DFT results

| formula | case | theory | remark | optical permittivity perpendicular to c | optical permittivity along c |
|---|---|---|---|---|---|
| wz-AlN:Mg,Hf with 16.7% Mg and 16.7% Hf as percentages of all cation sites | (0001) film, εxx = εyy = +2%, single SQS cell (Al32Mg8Hf8N48) | DFT (PBEsol) | the same calculation in r2SCAN+rVV10 missed its lab check | 5.24 | 5.59 |
| La-doped wurtzite GaN with La on 8.33% of cation sites | (0001) film, εxx = εyy = -3%, single SQS cell (Ga44La4N48) | DFT (LDA) | the same calculation in r2SCAN+rVV10 missed its lab check | 6.01 | 6.41 |
| Y-doped wurtzite GaN with Y on 50% of cation sites | cell and ions relaxed to zero stress, single Ga24Y24N48 SQS cell | DFT (LDA) | the same calculation in r2SCAN+rVV10 missed its lab check | 6.63 | 6.74 |
| wurtzite ZnO with Mg on 66.7% of the cation sites | (0001) film at -2% biaxial strain, one quasi-random Mg32Zn16O48 cell | DFT (PBEsol) | the same calculation in r2SCAN+rVV10 missed its lab check | 3.46 | 3.56 |
| wz-Al0.75Sc0.25N:Ca,Hf with 4.17% Ca and 4.17% Hf as percentages of all cation sites | cell and ions relaxed to zero stress, single Al32Sc12Hf2Ca2N48 SQS cell | DFT (LDA) | the same calculation in r2SCAN+rVV10 missed its lab check | 5.36 | 5.64 |
| wz-GaN:Mg,Ta with 33.3% Mg and 16.7% Ta as percentages of all cation sites | cell and ions relaxed to zero stress, single Ga24Mg16Ta8N48 SQS cell | DFT (PBEsol) | the same calculation in r2SCAN+rVV10 missed its lab check | 6.07 | 6.44 |
| wz-AlN:Ca,Si with 16.7% Ca and 16.7% Si as percentages of all cation sites | cell and ions relaxed to zero stress, single Al32Ca8Si8N48 SQS cell | DFT (PBEsol) | the same calculation in r2SCAN+rVV10 missed its lab check | 4.90 | 5.04 |
| wurtzite AlN:Mg,Hf (12.5 cation% Mg, 12.5 cation% Hf, substituted as whole cation columns along c) | σ = 0, Al36Mg6Hf6N48 supercell | hybrid DFT (HSE06) | the same calculation in r2SCAN+rVV10 missed its lab check | 4.45 | 4.66 |
| Mg-doped wurtzite ZnO with Mg on 25% of cation sites, filling adjacent (0001) planes one after another | σ = 0, Zn36Mg12O48 supercell | r²SCAN+rVV10 | this method missed its lab check | 3.88 | 3.83 |
| B-doped wurtzite AlN with B on 6.25% of cation sites | cell and ions relaxed to zero stress, single Al45B3N48 SQS cell | DFT (r2SCAN) | the same calculation in r2SCAN+rVV10 missed its lab check | 4.24 | 4.42 |
| wurtzite AlN with Hf on 6.25% of the cation sites and compensating vacancies on 2.08% of the cation sites | (0001) film at -3% biaxial strain, one quasi-random Al44Hf3N48 cell | DFT (LDA) | the same calculation in r2SCAN+rVV10 missed its lab check | 4.67 | 4.95 |
| w-AlN:Sc with Sc at 16.7% of cation sites, located in every other (0001) cation plane | σ = 0, Al40Sc8N48 supercell | r²SCAN+rVV10 | this method missed its lab check | 4.62 | 4.77 |